Pm-3m Ca3SnO(110) on Pm-3m Ca3BiN(110) was studied in r²SCAN+rVV10, where its work per unit area to separate the interface into two free surfaces equals 2.20 J m⁻², its shortest interatomic distance across the interface equals 2.38 Å and its interface dipole Δ equals 0.496 eV.
a Co2MnAl(110) [Fm-3m]/Au(110) [Fm-3m] junction was studied in r²SCAN+rVV10, where its work per unit area to separate the interface into two free surfaces equals 3.25 J m⁻², its shortest interatomic distance across the interface equals 2.54 Å and its ΔΦ (Co2MnAl relative to Au) equals -0.330 eV.